Computed values

crystal & symmetry & system & method & remark & ²⁷Al isotropic hyperfine coupling constant [MHz] & axial part b of the aluminum-27 hyperfine interaction (A∥ = A_iso + 2b) [MHz] \\
\hline
AlN & - & Be_Al-C_N associate, charge -1, spin 1/2, about C3v symmetry, nucleus: Al with 4 N at 1.89 to 1.90 Å, 4.79 Å from the atom with the most spin, mean of 3 alike & DD-PBE0 on HSE06 geometries & the isotropic part lacks core polarization & 7.87 & 1.04 \\
α-Al2O3 & - & Bi on Al's site, charge -1, spin 1/2, about C3 symmetry, nucleus: Al with 6 O at 1.88 to 1.99 Å, 3.2 Å from the atom with the most spin & PBEsol on HSE06 geometries & the isotropic part lacks core polarization & 13.0 & 2.38 \\
α-quartz GeO2 & No. 152 & Al_Ge-Vac_O associate, charge 0, spin 1/2, about C1 symmetry, nucleus: Al with 4 O at 1.69 to 1.97 Å, part of the defect, 4.35 Å from the atom with the most spin & r2SCAN on HSE06 geometries & the isotropic part lacks core polarization & -0.10 & 0.30 \\
beta-Ga2O3 & - & Al_Ga-Be_Ga associate, charge +1, spin 1, on the Ga site with 4 O at a mean 1.84 Å and the Ga site with 6 O at a mean 2.00 Å, about C1 symmetry, nucleus: Al with 6 O at 1.89 to 2.00 Å, part of the defect, 4.58 Å from the atom with the most spin & HSE06 & the isotropic part lacks core polarization & -0.17 & 0.18 \\
A-type La2O3 & - & Al_La-N_O associate, charge 0, spin 1/2, on the O site with 6 La at a mean 2.73 Å, about Cs symmetry, nucleus: Al with 4 O at 1.79 to 1.81 Å, part of the defect, 3.57 Å from the atom with the most spin & DD-PBE0 on HSE06 geometries & this charge is never the stable one; the isotropic part lacks core polarization & -1.75 & 0.40 \\
ZrHfO4 & No. 7 & Al_Zr-W_Hf associate, polar orthorhombic phase, Hf and Zr in alternate (001) planes, charge -1, spin 1, about C1 symmetry, nucleus: Al with 6 O at 1.89 to 2.08 Å, part of the defect, 3.19 Å from the atom with the most spin & r2SCAN on HSE06 geometries & the isotropic part lacks core polarization & 11.3 & 0.73 \\
cubic Y2O3 & No. 206 & Al_Y, charge -1, spin 1/2, on the Y site with 6 O at a mean 2.28 Å, about C1 symmetry, nucleus: Al with 4 O at 1.85 to 1.89 Å, part of the defect, 3.64 Å from the atom with the most spin & HSE06 & the isotropic part lacks core polarization & 19.0 & 0.52 \\